Calculated properties

* RuPt (P-6m2), -3% biaxial strain in the (11-20) plane: r2SCAN cell length a 2.723 Å, length of lattice vector c 4.273 Å, mass density 17.32 g cm⁻³, average nearest-neighbor distance 2.664 Å, minimum distance from Pt to its nearest neighbors 2.664 Å, distance from platinum to the furthest atom in its first coordination sphere 2.872 Å